| Crystal | Symmetry | System | Functional | Result |
|---|---|---|---|---|
| Mg<sub>2</sub>AlCr<sub>3</sub>S<sub>8</sub> | R-3m | - | r2SCAN meta-GGA | crystallographic density D<sub>x</sub> 3.08 g/cm3; energy above the convex hull of competing phases 1 meV per atom; atomization energy per atom 4.22 eV atom⁻¹ |
| CaEu<sub>4</sub>O<sub>5</sub> | I4/m | - | r2SCAN meta-GGA | crystallographic density D<sub>x</sub> 7.71 g/cm3; energy above the convex hull of competing phases 24 meV per atom; atomization energy per atom 5.55 eV atom⁻¹; N(E<sub>F</sub>) 0.40 per eV per atom |
| Ag<sub>2</sub>MgSnS<sub>4</sub> | I-42m | spin polarisation off | r2SCAN meta-GGA | crystallographic density D<sub>x</sub> 4.23 g/cm3; atomization energy per atom 3.47 eV atom⁻¹ |
| In<sub>5</sub>As<sub>3</sub>Se<sub>3</sub> | Cm | - | r2SCAN+rVV10 | crystallographic density D<sub>x</sub> 5.46 g/cm3; energy above the convex hull of competing phases 6 meV per atom; atomization energy per atom 3.27 eV atom⁻¹ |
| ZrTiC | C2/m | - | r2SCAN meta-GGA | crystallographic density D<sub>x</sub> 5.49 g/cm3; energy above the convex hull of competing phases 49 meV per atom; atomization energy per atom 6.70 eV atom⁻¹; N(E<sub>F</sub>) 0.64 per eV per atom |
| Th<sub>2</sub>CN | R-3m | - | r2SCAN meta-GGA | crystallographic density D<sub>x</sub> 11.05 g/cm3; energy above the convex hull of competing phases -3 meV per atom; atomization energy per atom 7.17 eV atom⁻¹; N(E<sub>F</sub>) 0.31 per eV per atom |
| ScTe<sub>4</sub> | P4/mcc | - | r2SCAN+rVV10 | crystallographic density D<sub>x</sub> 5.91 g/cm3; energy above the convex hull of competing phases 67 meV per atom; atomization energy per atom 3.50 eV atom⁻¹; N(E<sub>F</sub>) 0.36 per eV per atom |
| C14 Laves phase TiFe<sub>2</sub> | P6<sub>3</sub>/mmc | - | r2SCAN meta-GGA | crystallographic density D<sub>x</sub> 6.64 g/cm3; energy above the convex hull of competing phases 7 meV per atom; atomization energy per atom 4.88 eV atom⁻¹; N(E<sub>F</sub>) 0.51 per eV per atom |